{"formula": "amorphous phase of In-Ga-Zn-O with 1:2:1 cation stoichiometry", "case": "O atom (bonded to 3 Ga; 2.61 Å from the defect) at interstitial H (charge +1; as a hydroxyl; nearest metals Ga at 2.3 Å, Zn at 2.4 Å, Ga at 2.5 Å, Zn at 2.7 Å and Ga at 2.9 Å)", "xc": "r²SCAN", "remark": "not checked against measurements; a learned potential made the glass; without the cell's charged background, about 0.2 eV higher per unit of positive charge; with the core hole its sign may differ", "initial-state contribution to the O 1s binding energy shift from the average over O atoms in the defect-free film [eV]": 0.16, "initial-state O 1s core-level binding energy shift relative to the same atom in the defect-free structure [eV]": 0.02}
{"formula": "amorphous In-Ga-Zn oxide (In:Ga:Zn = 3:1:1)", "case": "O atom (bonded to 2 In and 2 Ga; to 2 In and 1 Ga without the defect; 3.44 Å from the defect) at an O vacancy holding one H (charge -1; as H on metal; the missing O was bonded to 2 In and 1 Zn; nearest metals Ga at 1.1 Å, Zn at 1.8 Å, Zn at 2.0 Å, In at 3.3 Å and Zn at 3.4 Å)", "xc": "r²SCAN", "remark": "not checked against measurements; a learned potential made the glass; it may ionize in a larger cell; metals trap two of the electrons, and in HSE06 such forms are almost never as stable as charge +1; without the cell's charged background, about 0.2 eV higher per unit of positive charge; with the core hole its sign may differ", "initial-state contribution to the O 1s binding energy shift from the average over O atoms in the defect-free film [eV]": 0.63, "initial-state O 1s core-level binding energy shift relative to the same atom in the defect-free structure [eV]": 0.00}
{"formula": "amorphous phase of In-Ga-Zn-O with 5:1:3 cation stoichiometry", "case": "O atom (bonded to 2 In, 1 Ga and 1 Zn; 3.73 Å from the defect) at an O vacancy (charge +2; the missing O was bonded to 3 In; nearest metals In at 2.1 Å, In at 2.4 Å, In at 2.5 Å, Ga at 3.1 Å and Zn at 3.5 Å)", "xc": "r²SCAN", "remark": "not checked against measurements; a learned potential made the glass; without the cell's charged background, about 0.2 eV higher per unit of positive charge; with the core hole its sign may differ", "initial-state contribution to the O 1s binding energy shift from the average over O atoms in the defect-free film [eV]": 0.03, "initial-state O 1s core-level binding energy shift relative to the same atom in the defect-free structure [eV]": 0.05}
{"formula": "InGaZnO4 (amorphous, quench rate = 3 K/ps)", "case": "O atom (bonded to 1 In and 2 Ga; to 2 Ga and 1 Zn without the defect; 1.94 Å from the defect) at an O vacancy (charge +2; the missing O was bonded to 2 Ga and 2 Zn; nearest metals Ga at 2.1 Å, Zn at 2.2 Å, Zn at 2.3 Å, Ga at 2.3 Å and In at 3.4 Å)", "xc": "r²SCAN", "remark": "not checked against measurements; a learned potential made the glass; without the cell's charged background, about 0.2 eV higher per unit of positive charge; with the core hole its sign may differ", "initial-state contribution to the O 1s binding energy shift from the average over O atoms in the defect-free film [eV]": 0.01, "initial-state O 1s core-level binding energy shift relative to the same atom in the defect-free structure [eV]": 0.31}
{"formula": "amorphous phase of In-Ga-Zn-O with 2:2:1 cation stoichiometry", "case": "O atom (bonded to 1 In, 1 Ga and 1 Zn; 2.79 Å from the defect) at interstitial H (charge -1; as a hydroxyl; nearest metals Ga at 2.4 Å, In at 2.6 Å, In at 2.6 Å, In at 2.6 Å and In at 2.9 Å)", "xc": "r²SCAN", "remark": "not checked against measurements; a learned potential made the glass; it may ionize in a larger cell; metals trap two of the electrons, and in HSE06 such forms are almost never as stable as charge +1; without the cell's charged background, about 0.2 eV higher per unit of positive charge; with the core hole its sign may differ", "initial-state contribution to the O 1s binding energy shift from the average over O atoms in the defect-free film [eV]": -0.48, "initial-state O 1s core-level binding energy shift relative to the same atom in the defect-free structure [eV]": -0.04}
{"formula": "amorphous In-Ga-Zn oxide (In:Ga:Zn = 4:1:1)", "case": "O atom (bonded to 4 In; 2.67 Å from the defect) at an O vacancy (charge +2; the missing O was bonded to 3 In and 1 Ga; nearest metals Ga at 2.1 Å, In at 2.5 Å, In at 2.5 Å, In at 2.6 Å and Zn at 2.8 Å)", "xc": "r²SCAN", "remark": "not checked against measurements; a learned potential made the glass; without the cell's charged background, about 0.2 eV higher per unit of positive charge; with the core hole its sign may differ", "initial-state contribution to the O 1s binding energy shift from the average over O atoms in the defect-free film [eV]": 0.43, "initial-state O 1s core-level binding energy shift relative to the same atom in the defect-free structure [eV]": 0.60}
{"formula": "a-In2O3", "case": "O atom (bonded to 3 In; 3.21 Å from the defect) at interstitial H (charge -1; as a hydroxyl; nearest metals In at 2.6 Å, In at 2.7 Å, In at 3.0 Å, In at 3.2 Å and In at 3.2 Å)", "xc": "r²SCAN", "remark": "not checked against measurements; a learned potential made the glass; it may ionize in a larger cell; metals trap two of the electrons, and in HSE06 such forms are almost never as stable as charge +1; includes a lasting rearrangement of the glass; without the cell's charged background, about 0.2 eV higher per unit of positive charge; with the core hole its sign may differ", "initial-state contribution to the O 1s binding energy shift from the average over O atoms in the defect-free film [eV]": -0.22, "initial-state O 1s core-level binding energy shift relative to the same atom in the defect-free structure [eV]": 0.10}
{"formula": "amorphous phase of In-Ga-Zn-O with 10:1:1 cation stoichiometry", "case": "O atom (bonded to 3 In and 1 Ga; 3.72 Å from the defect) at interstitial H (charge -1; as a hydroxyl; nearest metals In at 2.6 Å, Ga at 2.6 Å, Ga at 2.8 Å, In at 2.8 Å and In at 3.1 Å)", "xc": "r²SCAN", "remark": "not checked against measurements; a learned potential made the glass; it may ionize in a larger cell; metals trap two of the electrons, and in HSE06 such forms are almost never as stable as charge +1; includes a lasting rearrangement of the glass; without the cell's charged background, about 0.2 eV higher per unit of positive charge; with the core hole its sign may differ", "initial-state contribution to the O 1s binding energy shift from the average over O atoms in the defect-free film [eV]": 0.25, "initial-state O 1s core-level binding energy shift relative to the same atom in the defect-free structure [eV]": 0.15}